Calculated properties

Calculations on the etch step Cl2(g) → 2 Cl (each on 3 Ni) (Cl2 breaking its Cl-Cl bond) on pristine Ni(111) surface (A = 0.83 nm² per surface cell) with r2SCAN+rVV10 (remark: not checked against measurements) yield a reaction energy referenced to the separated reactants of -5.24 eV.

With RPBE//rev-vdW-DF2, we obtain for the splitting of surface-bound N₂H₄ into 2 surface-bound NH₂ fragments on the (110) face of molybdenum already carrying 3.6 PF₃ per square nanometer (lateral cell area: 1.12 nm²) (remark: not checked against measurements) a reaction energy at infinite separation of the adsorbed species of -2.58 eV.

Calculations on the etch step (*N)2(*NH)SiF + HF(g) + HF(g) → (*N)2SiF2···*NH2 + HF(g) (HF adding across the Si-N back bond (to *NH), with a second HF as the proton's relay) on NH₂/NH-terminated β-Si₃N₄(0001) (6.0 and 6.0 nm⁻², respectively) (A = 1.50 nm² per surface cell) with ωB97M-V//r2SCAN+rVV10 with a CCSD(T) cluster correction (remark: not checked against measurements) yield a reaction energy from the separated reactants to the separated products of 0.28 eV, a ΔE from separated reactants to adsorbed products, prior to desorption of -0.37 eV and an energy change on desorption of the gaseous product of 0.65 eV.

With RPBE//rev-vdW-DF2, we obtain for Al(C₂H₅)₂Cl(ads) → Al(C₂H₅)₂(ads) + Cl(ads) on Al/Cu-terminated θ-CuAl₂(101) (remark: this method puts whole depositions too far uphill) a reaction energy at infinite separation of the adsorbed species of 0.06 eV.

Calculations on the reaction Mo(CH3C(CH2)(CH3)N)((CH3)3CN)(N(CH3)2)2* → Mo((CH3)3CN)(N(CH3)2)2* + CH3C(CH2)(CH3)N* on Mo/Si-terminated tetragonal MoSi2(110) with RPBE//rev-vdW-DF2 (remark: this method puts whole depositions too far uphill) yield a reaction energy at infinite separation of the adsorbed species of -1.69 eV.

Calculations on the reaction H2* + I* → HI* + H* on Al-terminated D023-ZrAl3(110) with RPBE//rev-vdW-DF2 (remark: not checked against measurements) yield a reaction energy at infinite separation of the adsorbed species of 1.44 eV.

With optB88-vdW//rev-vdW-DF2, we obtain for the reaction Ir(MeCp)(chd)* + O* → Ir(MeCp)* + cyclo[CH(O)CHCH2CH2CHCH]* on Ir(100) (chd: 1,3-cyclohexadiene) (remark: this method puts whole depositions too far uphill; an adsorbate's ring lies on the surface, and has nearly left its metal) a reaction energy at infinite separation of the adsorbed species of -0.79 eV.

Calculations on the reaction CHCHCCCHCHCCH* → CHCCHCHCC* + C2H2* on Rh(100) with r2SCAN+rVV10//rev-vdW-DF2 (remark: not checked against measurements) yield a reaction energy at infinite separation of the adsorbed species of -0.67 eV.

Calculations on the reaction CH₃OH* → CH₃O* + H* on Ru(0001) precovered with 1.3 DMBD per nm² (1.59 nm² cell, dmbd: 2,3-dimethylbutadiene) with r2SCAN+rVV10//rev-vdW-DF2 (remark: not checked against measurements) yield a reaction energy at infinite separation of the adsorbed species of -0.71 eV.

Calculations on the decomposition of Ti(CH₃)Cl* into Ti(CH₃)* and Cl* over Si/Ti-terminated TiSi₂(131) in the C54 phase (lattice constants ordered a < b < c) with rev-vdW-DF2 (remark: this method puts whole depositions too far uphill) yield a reaction energy at infinite separation of the adsorbed species of 1.04 eV.

With rev-vdW-DF2 on r2SCAN+rVV10 geometries, we obtain for the reaction Si-O + HBr → Si-Br + H-O of one molecule with one Si-O bond in amorphous Si₄₀O₄₀N₁₈C₁₀H₁₄ cell representing SiOCN with 11 at.% H (Si–O scission at a site chosen as representative, 1.61 Å bond, target Si bound to 2 O, 1 N and 1 C, leaving-group O shared by 2 Si with a bridging angle of 152°) (remark: the same calculation in r2SCAN+rVV10 missed its lab check on reaction energies; the glass is a bond-switching model; the attacked bond doesn't fully break) a reaction energy ΔE referenced to the isolated molecule and the bare glass, negative if favorable of 1.41 eV.

With PBE0-D3(BJ) on r2SCAN+rVV10 geometries, we obtain for the reaction Zr-O + HBr → Zr-Br + H-O of one molecule with one Zr-O bond in a-ZrO₂ (one site chosen for a low-lying TS, d(Zr–O) = 1.94 Å, ∠Zr–O–Zr = 150°, 6 O on the attacked Zr, 2 Zr on the leaving O) (remark: the same calculation in r2SCAN+rVV10 missed its lab check on reaction energies; a learned potential made the glass; other bonds change too; the search is unsure in glasses with a metal; the molecule falls apart with no barrier; the attacked bond doesn't fully break) a reaction energy ΔE referenced to the isolated molecule and the bare glass, negative if favorable of -0.49 eV.

Calculations on the reaction H* + H* → H2(g) (recombinative desorption) at the two atoms of the upper terrace's last dimer (Si-H and Ge-H) on hydrogen-covered silicon (001)-2×1 surface containing rebonded SB steps (lateral cell area of 4.73 nm²) with HSE06-D3(BJ)//r2SCAN+rVV10 with a ωB97M-V cluster correction (remark: not checked against measurements) yield a reaction energy to the separated products of 1.93 eV, an energy of reaction to the adsorbed products (desorption not included) of 1.86 eV and a ΔE_des of the gaseous product of 0.07 eV.

With optB88-vdW//rev-vdW-DF2, we obtain for the F-transfer step from adsorbed CFO to the Pt(111) surface, CFO* → CO* + F* (remark: not checked against measurements) a reaction energy at infinite separation of the adsorbed species of -0.14 eV.

Calculations on the reaction H2O* + O* → 2 OH* on Al/Cu-terminated η2-CuAl(001) (axes b < c < a) with optB88-vdW//rev-vdW-DF2 (remark: not checked against measurements) yield a reaction energy at infinite separation of the adsorbed species of -0.86 eV.

With PBE0-D3(BJ) on r2SCAN+rVV10 geometries, we obtain for the reaction In-O + H2S → In-SH + H-O of one molecule with one In-O bond in amorphous In2O3 (at one 2.15 Å bond picked as typical, with the attacked In bonded to 6 O, and the leaving O to 3 In at angles of 90° and 119° to the bond) (remark: the same calculation in r2SCAN+rVV10 missed its lab check on reaction energies; a learned potential made the glass; other bonds change too; the search is unsure in glasses with a metal; the molecule falls apart with no barrier) a reaction energy ΔE referenced to the isolated molecule and the bare glass, negative if favorable of 1.23 eV.

With r2SCAN+rVV10, we obtain for the reaction O-SnCl3* + H2O → O-SnCl2(OH)* + HCl (co-reactant's ligand exchange; following O-H* + SnCl4 → O-SnCl3* + HCl; the grafted Sn is bonded to one O and one OH of the surface) on amorphous InGaZnO₄ with a surface OH density of 6.9 nm⁻² (lateral cell size 1.16 nm²) (remark: not checked against measurements; one patch of a glass that a learned potential made) a reaction energy from separated reactants to separated products of 0.25 eV.

With optB88-vdW//rev-vdW-DF2, we obtain for cleavage of chlorine from surface-bound Al(C₂H₅)₃Cl, with Al(C₂H₅)₃ and Cl both staying adsorbed, on NiAl(100) terminated by aluminum (remark: this method puts whole depositions too far uphill) a reaction energy at infinite separation of the adsorbed species of -0.02 eV.

With rev-vdW-DF2//r2SCAN+rVV10, we obtain for the etch step (*Ge)(*GeH)2GeH + Cl2(g) → (*Ge)(*GeH)GeHCl + *GeHCl (Cl2 breaking the Ge-Ge chain bond) on hydrogen-terminated germanium (110) with one Ge-H bond per top-layer atom (1.36 nm² slab model) (remark: not checked against measurements) a ΔE_rxn from isolated reactants to product of -1.64 eV.

With rev-vdW-DF2//r2SCAN+rVV10, we obtain for the reaction O-H* + SiBr4 → O-SiBr3* + HBr (first ligand exchange) on hydroxylated m-HfO₂(1̄11) surface with 2.3 nm⁻² terminal and 2.3 nm⁻² bridging OH (lateral cell size 1.31 nm²) (remark: not checked against measurements; other bonds change too) a reaction energy from separated reactants to separated products of -0.80 eV and an energy required to desorb the gaseous product of -0.08 eV.

With optB88-vdW//rev-vdW-DF2, we obtain for the reaction Ni(CH3CH(CH2)CH3)Cl* + H* → NiCl* + CH3CH(CH3)CH3* on Al-terminated Ni2Al3(10-11) (remark: this method puts whole depositions too far uphill) a reaction energy at infinite separation of the adsorbed species of 0.06 eV.

With r2SCAN on r2SCAN+rVV10 geometries, we obtain for the reaction Ge-O + HBr → Ge-Br + H-O of one molecule with one Ge-O bond in a-GeO₂ (averaged over 3 representative bonds) (remark: the same calculation in r2SCAN+rVV10 missed its lab check on reaction energies; a learned potential made the glass; at some sites the attacked bond doesn't fully break) a reaction energy ΔE referenced to the isolated molecule and the bare glass, negative if favorable of 0.63 eV.

With rev-vdW-DF2, we obtain for the dissociation of adsorbed Ti(C₆H₆) into adsorbed Ti and adsorbed C₆H₆ on the mixed N/Ti-terminated TiN(100) surface (remark: this method puts whole depositions too far uphill) a reaction energy at infinite separation of the adsorbed species of 1.68 eV.

Calculations on SiHCl₃* → SiHCl₂* + Cl* on Ni/Si-terminated NiSi(111) with 1.9 Cp/nm² preadsorbed (lateral cell area: 1.54 nm²) with rev-vdW-DF2 (remark: not checked against measurements) yield a reaction energy at infinite separation of the adsorbed species of -1.61 eV.

With PBE0-D3(BJ) on r2SCAN+rVV10 geometries, we obtain for the reaction Al-O + H2 → Al-H + H-O of one molecule with one Al-O bond in a-HfAl₂O₅ (averaged over 3 representative bonds) (remark: the same calculation in r2SCAN+rVV10 missed its lab check on reaction energies; a learned potential made the glass; the search is unsure in glasses with a metal; many such bonds gave no path; at some sites the attacked bond doesn't fully break) a reaction energy ΔE referenced to the isolated molecule and the bare glass, negative if favorable of 1.66 eV.

Calculations on the reaction of adsorbed Mo(OH)Cl₄ with adsorbed H to form adsorbed MoCl₄ and adsorbed H₂O on the Si-terminated (110) facet of Mo₅Si₃ with optB88-vdW//rev-vdW-DF2 (remark: this method puts whole depositions too far uphill; a bond is so stretched that an adsorbate may be little more than its pieces) yield a reaction energy at infinite separation of the adsorbed species of 0.64 eV.

With ωB97M-V//r2SCAN+rVV10, we obtain for the reaction O-H* + O-Zr(NEtMe)3* → (O)2Zr(NEtMe)2* + HNEtMe (later ligand exchange; following O-H* + Zr(NEtMe)4 → O-Zr(NEtMe)3* + HNEtMe; the grafted Zr is bonded to one O and one OH of the surface) on amorphous Ta2O5 with 4.7 OH per nm² (1.27 nm² cell) (remark: not checked against measurements; one patch of a glass that a learned potential made) an energy change of reaction to the separated products at the most favorable site identified of -0.67 eV.

Calculations on the reaction I* + H* → HI(g) (recombinative desorption) at neighbouring atoms of two dimers in one row (Ge-I and Sn-H) on hydrogen-passivated (2×1) reconstruction of the germanium (001) surface, outside the reaction site (lateral cell area of 2.56 nm²) with HSE06-D3(BJ)//r2SCAN+rVV10 (remark: not checked against measurements) yield a reaction energy to the separated products of 2.37 eV.

With RPBE//rev-vdW-DF2, we obtain for the reaction cyclo[C(CH3)(SiH2)CHCHCHCH]* → cyclo[C(CH3)(SiH)CHCHCHCH]* + H* on Si-terminated HfSi(210) (axes b < c < a) (remark: not checked against measurements) a reaction energy at infinite separation of the adsorbed species of -0.24 eV.

With rev-vdW-DF2//r2SCAN+rVV10, we obtain for the reaction WF6 → WF5* + F* (dissociative adsorption) on bare Re(0001) surface (lateral cell area of 1.05 nm²) (remark: not checked against measurements) an energy of reaction, from isolated reactants to product of -1.06 eV and a reaction energy for the lowest-energy site found, from separated reactants to product of -1.17 eV.

Calculations on the ligand transfer F* + Hacac → acac* + HF, which hands acac to a top Ga atom (originally bonded to 5 F) on amorphous GaF₃ (A = 1.39 nm² per surface cell) with r2SCAN+rVV10 (remark: not checked against measurements; one site of one small amorphous model; other bonds change too) yield a ΔE from separated reactants to adsorbed products, prior to desorption of -1.20 eV.

Calculations on the reaction O-H* + O-Ti(NMe2)3* → (O)2Ti(NMe2)2* + HNMe2 (later ligand exchange; following O-H* + Ti(NMe2)4 → O-Ti(NMe2)3* + HNMe2; the grafted Ti is bonded to one O and one OH of the surface) on hydroxylated h-La₂O₃(0001) with 10.0 OH/nm² (lateral cell area of 1.20 nm²) with ωB97M-V//r2SCAN+rVV10 (remark: not checked against measurements) yield an energy of reaction to the adsorbed products (desorption not included) of 0.16 eV.